DFT results

With r2SCAN on HSE06 geometries, we obtain for Ti on Hf's site in HfO2 (space group Pca21) (charge -2, spin 1, about C1 symmetry, nucleus: Hf with 7 O at 2.04 to 2.23 Å, 3.88 Å from the atom with the most spin) (remark: the electron may be partly the host's own) a local spin population from Voronoi analysis of 0.006 electrons.
Calculations on the W_Ge defect in diamond-cubic germanium (space group No. 227) (at the measured lattice, charge -1, spin 1/2, about D2d symmetry, nucleus: W with 4 Ge at 2.44 to 2.45 Å, part of the defect and with the most spin) with r2SCAN on HSE06 geometries yield a local spin population from Voronoi analysis of 0.851 electrons.
With PBEsol on HSE06 geometries, we obtain for the Mg_Si–C_Si pair in 4H-carborundum (4H polytype, charge +1, spin 3/2, on the hexagonal site of Si and the quasi-cubic site of Si, about Cs symmetry, nucleus: Si with 4 C at 1.85 to 1.88 Å, 1.85 Å from the atom with the most spin, mean of 2 alike) a local spin population from Voronoi analysis of 0.027 electrons.
With DD-PBE0 on HSE06 geometries, we obtain for the V_As–Be_Ga pair in zinc-blende gallium monoarsenide (space group No. 216) (charge +1, spin 1/2, about Cs symmetry, nucleus: Ga with 4 As at 2.45 to 2.47 Å, 4.04 Å from the atom with the most spin) (remark: this charge is never the stable one) a local spin population from Voronoi analysis of 0.018 electrons.
With DD-PBE0 on HSE06 geometries, we obtain for the Ni_Ti defect in anatase titanium(IV) oxide (charge +1, spin 1/2, about Cs symmetry, nucleus: Ni with 6 O at 1.84 to 1.88 Å, part of the defect, 1.84 Å from the atom with the most spin) (remark: a lower, rearranged state exists) a local spin population from Voronoi analysis of -0.001 electrons.
With PBEsol on HSE06 geometries, we obtain for the O_P–N_P pair in zinc-blende gallium monophosphide (charge 0, spin 1/2, about Cs symmetry, nucleus: Ga with 4 P at 2.36 Å, 3.89 Å from the atom with the most spin, mean of 2 alike) a local spin population from Voronoi analysis of 0.019 electrons.
With PBEsol on HSE06 geometries, we obtain for La on Hf's site next to W on Hf's site in HfZrO4 (space group Pc) (polar orthorhombic phase, Hf and Zr in alternate (001) planes, charge -1, spin 1, about C1 symmetry, nucleus: Hf with 7 O at 2.04 to 2.24 Å, 3.48 Å from the atom with the most spin) a local spin population from Voronoi analysis of 0.007 electrons.
With DD-PBE0 on HSE06 geometries, we obtain for the Ptᵢ defect in alpha-aluminum(III) oxide (space group No. 167) (charge -1, spin 1/2, about C1 symmetry, nucleus: Pt with 3 O at 2.15 to 2.24 Å and 4 Al at 2.29 to 2.31 Å, part of the defect and with the most spin) (remark: this charge is never the stable one) a local spin population from Voronoi analysis of 0.220 electrons.
With r2SCAN on HSE06 geometries, we obtain for the V_N–Y_Al pair in wurtzite aluminium nitride (charge 0, spin 1/2, about Cs symmetry, nucleus: N with 4 Al at 1.87 to 1.90 Å, 3.68 Å from the atom with the most spin, mean of 2 alike) a local spin population from Voronoi analysis of 0.045 electrons.
Calculations on W on Si's site in zinc-blende SiGe (space group F-43m) (an ordered alloy, charge 0, spin 1, about Td symmetry, nucleus: W with 4 Ge at 2.48 to 2.49 Å, part of the defect and with the most spin) with DD-PBE0 on HSE06 geometries yield a local spin population from Voronoi analysis of 1.647 electrons.
With HSE06, we obtain for the V_O–La_Zr pair in baddeleyite (zirconium(IV) oxide) (charge +2, spin 1/2, on the O site with 3 Zr at a mean 2.09 Å, about C1 symmetry, nucleus: La with 7 O at 2.24 to 3.00 Å, part of the defect, 3.29 Å from the atom with the most spin) a local spin population from Voronoi analysis of -0.003 electrons, a d-orbital spin population in the atom's PAW sphere of -0.001 electrons and a Nf↑ − Nf↓ in the atom's PAW sphere of -0.001 electrons.
With r2SCAN on HSE06 geometries, we obtain for Mn on In's site in zinc-blende InP (space group F-43m) (charge -1, spin 5/2, about Td symmetry, nucleus: Mn with 4 P at 2.48 Å, part of the defect and with the most spin) a local spin population from Voronoi analysis of 4.572 electrons.
Calculations on Si on Hf's site next to Y on Hf's site in HfSiO4 (space group I41/amd) (charge 0, spin 1/2, about Cs symmetry, nucleus: Hf with 8 O at 2.08 to 2.29 Å, 4.13 Å from the atom with the most spin) with HSE06 (remark: a lower, rearranged state exists) yield a local spin population from Voronoi analysis of 0.000 electrons.
With r2SCAN on HSE06 geometries, we obtain for the Hᵢ–N_O pair in hexagonal lanthanum sesquioxide (charge -1, spin 1/2, on the O site with 6 La at a mean 2.73 Å, about C3v symmetry, nucleus: La with 7 O at 2.36 to 2.82 Å, 4.23 Å from the atom with the most spin, mean of 3 alike) (remark: this charge is never the stable one) a local spin population from Voronoi analysis of 0.043 electrons.
Calculations on the Siᵢ–Bi_Si pair in c-elemental silicon (charge 0, spin 1/2, about Cs symmetry, nucleus: Si with 4 Si at 2.35 to 2.43 Å, 3.24 Å from the atom with the most spin, mean of 2 alike) with DD-PBE0 on HSE06 geometries yield a local spin population from Voronoi analysis of 0.027 electrons.
With PBEsol on HSE06 geometries, we obtain for the Zr_Si–P_Si pair in quartz (silicon(IV) oxide) (space group No. 154) (charge 0, spin 1/2, about C1 symmetry, nucleus: Si with 4 O at 1.61 to 1.63 Å, 3.02 Å from the atom with the most spin) (remark: this charge is never the stable one) a local spin population from Voronoi analysis of 0.014 electrons.
With PBEsol on HSE06 geometries, we obtain for In on Sn's site next to Nb on Sn's site in rutile SnO2 (space group P42/mnm) (charge +1, spin 1/2, about Cs symmetry, nucleus: Sn with 6 O at 2.01 to 2.18 Å, 2.18 Å from the atom with the most spin) a local spin population from Voronoi analysis of -0.005 electrons.
With HSE06, we obtain for the Se_N defect in beta-trisilicon tetranitride (charge +2, spin 1/2, on the N site with 3 Si at a mean 1.73 Å, about C3h symmetry, nucleus: Si with 4 N at 1.72 to 1.74 Å, 4.4 Å from the atom with the most spin, mean of 6 alike) a local spin population from Voronoi analysis of 0.000 electrons.